First-principles data

Crystal, Case, Theory, Remark, Segregation energy from the same defect in bulk CuAl2 (negative if bound) [eV]
diffusion of the interstitial O along the coincidence interface of Al-terminated θ-CuAl2(001) with TiN(001), "matched at 1:4 surface cells, rotated by 0°, TiN strained by 0.3% and 0.3%", RPBE, the same calculation in r2SCAN missed its lab check; an idealized interface, -0.26
diffusion of the interstitial N along the (112)[1-10] symmetric tilt grain boundary in θ-CuAl2, -, r2SCAN meta-GGA, not checked against measurements; some host atoms leave their sites in the lowest form, -0.07